Simulation summary

formula  symmetry  system  theory  remark  result
monoclinic ZrO2  P21/c  Cl on O's site next to a vacancy of O, charge -2, spin 1/2, on the O site with 4 Zr at a mean 2.21 Å and the O site with 3 Zr at a mean 2.09 Å, about C1 symmetry, nucleus: O with 4 Zr at 2.14 to 2.30 Å, 2.3 Å from the atom with the most spin  DD-PBE0 on HSE06 geometries  the sign means little, as η is near 1  ¹⁷O CQ 0.53 MHz
V_O + 2 H near the amorphous SiO2/amorphous InGaZnO4 interface, model 2  -  5.7 Å deep in a-SiO2, measured from interface 1  DFT (r2SCAN)  one site in one model; the passivant doesn't stay bonded at the defect; its depth differs with its charge; this method missed its lab check  O-H bond distance, charge state +4 0.994 Å; harmonic O-H stretch wavenumber, charge state +4 3176 cm⁻¹; anharmonic oxygen-hydrogen stretching wavenumber, charge +4 2847 cm⁻¹; O-D stretch frequency in the harmonic approximation, charge state +4 2312 cm⁻¹; O-D stretch frequency including anharmonicity, defect charge +4 2140 cm⁻¹
gaseous RuF2Cl  -  name: chlorodifluororuthenium  ωB97M-V//ωB97X-D3(BJ)  not checked against measurements  ionization energy without geometry relaxation 10.58 eV; E(neutral) − E(anion) with both at the neutral equilibrium geometry 2.79 eV; adiabatic electron affinity (EA_a) 3.19 eV; anion vertical electron detachment energy (VEDE) 4.19 eV
orthorhombic rhodium monosilicide  -  at the r2SCAN equilibrium geometry, lattice constants ordered b < a < c  r2SCAN + Boltzmann transport with a constant mean free path  this method missed its lab check; the mean Hall coefficient's sign depends on the scattering that is assumed; the bands' parts of the mean Hall coefficient nearly cancel, so unequal scattering could change even its sign; so anisotropic that a polycrystal's value can lie far from the mean  ordinary Hall effect (OHE) coefficient in a weak a-axis magnetic field at 295 K (negative for electrons) 1.57 ×10⁻¹⁰ m³/C; initial slope dρ_H/dB of the ordinary Hall resistivity for B ∥ b at 295 K (negative if electron-like) 0.339 ×10⁻¹⁰ m³/C; low-field ordinary Hall coeff. (295 K, B ∥ c, n-type negative) -4.28 ×10⁻¹⁰ m³/C; direction-averaged ordinary low-field Hall coefficient RH at 295 K (negative for electrons) -0.793 ×10⁻¹⁰ m³/C
aqueous-phase reaction of H2O with SiH2(OH)-SiH3 (Si cluster model) that breaks the Si-Si bond  -  direct mechanism in pure water, no adduct, 3 extra explicit H2O  DLPNO-CCSD(T)/CBS//B3LYP-D4 plus ωB97M-V/SMD solvation  this method missed its lab check  reactant-complex free energy at 25 °C, referenced to the free reactants 16.4 kJ/mol; ΔG‡ relative to separated reactants at 25 °C (TS1: Si–O forming, Si–Si breaking, H transfer) 114.3 kJ/mol; intermediate free energy referenced to the free reactants (bond broken, entering group bonded to the centre, 25 °C) 92.7 kJ/mol; Gibbs energy ΔG of the post-reactive complex relative to the reactants at infinite separation (25 °C) -89.9 kJ/mol
clean Cu(111)  -  reaction HfCp(NMe2)3 → C11H22HfN3* + H* (by C-H scission; HfCp(NMe2)3 = (cyclopentadienyl)tris(dimethylamido)hafnium) at a full inhibitor layer of methanesulfonic acid (bound by MeSO3H → CH3SO3* + ½ H2; 5.4 per nm²), 1.48 nm² supercell  optB88-vdW//r2SCAN+rVV10  not checked against measurements; a spectator ligand has slipped on or left its metal; the inhibitors move aside, over an unknown barrier; the reference layer relaxed to a lower form  energy of the adsorbed products relative to the separated reactants -0.21 eV
SiC (carborundum)  F-43m, cubic  1/2[1-10](111) slip, glide-type plane, not shuffle  PBEsol on r2SCAN geometries  not checked against measurements  unstable SFE with out-of-plane relaxation only 8792 mJ/m²
gas-phase reaction e + PCl → Cl⁺ + P + 2e  -  -  CCSD(T)//ωB97X-D3(BJ)  not checked against measurements  Eth (thermochemical, 0 K) 16.09 eV
an O vacancy near the interface of SiO2 on the polar faces of GaN  -  4.1 Å into the amorphous SiO2 from interface 2, the N face, (000-1), of GaN against SiO2, at a site bonded to 2 Si  hybrid DFT (HSE06)  one site in one model; this method missed its lab check  defect effective U parameter centered on charge state +1 -0.29 eV
diffusion of chlorine along the Σ3 (111)[1-10] symmetrical tilt grain boundary in body-centered cubic tungsten  -  -  RPBE  the same calculation in r2SCAN missed its lab check  segregation energy relative to the most stable site in bulk W (negative = favourable) -2.00 eV
protonolysis reaction Ir(CH2CHCH2)(CO)3(g) + CH3OH(g) → Ir(CH3O)(CO)3(g) + CH3CHCH2(g)  -  -  PBE0-D3(BJ)//ωB97X-D3(BJ)  the same calculation in ωB97M-V missed its lab check on transition metals' reaction enthalpies  298 K reaction enthalpy 41.9 kJ/mol
dried amorphous SiO2 substrate with exposed, strained silicon sites and 1.4 × 10¹⁴ free OH groups per cm²  -  surface O atom (bonded to Si, and to O of the adsorbate; 0.5 Å below the adsorbate-free surface's top heavy atom) beside adsorbed atomic O, θ = 0.69 nm⁻²  r2SCAN+rVV10  one small patch, and a learned potential made the glass; the surface is metastable, as it has a lower form; a bond of the surface opens  r(O-Si) 1.68 Å; d(O–O) to the adsorbate 1.49 Å
β-trisilicon tetranitride  -  point defect Re_Si, total magnetization (μB): 0 for q = -1, 1 for q = -2, metastable minimum for q = -1  hybrid DFT (HSE06)  one charge is never the lowest (negative U); such values missed their lab check  photoluminescence linewidth at 0 K for recombination of a conduction-band electron with the defect in charge state -1 0.50 eV; FWHM at 0 K of the luminescence from hole capture by a centre of charge -2 0.51 eV
monoclinic HfO2  P21/c  Ta on Hf's site next to interstitial H, charge 0, C1 symmetry, local vibrational mode: the 3rd highest of 3  PBEsol at r2SCAN's lattice  -  harmonic wavenumber ν̃ 971 cm⁻¹
Al/Ir-terminated IrAl(110) with one Al atom 4.4 Å below the surface replaced by H  -  H sits at the side of the vacancy, whose formation is included  BEEF-vdW on rescaled rev-vdW-DF2 geometries  the same calculation in rev-vdW-DF2 missed its lab check on pure metals  substitution energy (H taken from gaseous ½ H2, Al returned to solid Al) 2.91 eV
LuPt2B  P6222  r2SCAN structure  DFT (r2SCAN)  -  G/A (ballistic) across (0001) 0.130 ×10¹⁵ S/m²; G/A (ballistic) across (10-10) 0.118 ×10¹⁵ S/m²; G/A (ballistic) across (11-20) 0.116 ×10¹⁵ S/m²; G/A (ballistic) across (10-11) 0.127 ×10¹⁵ S/m²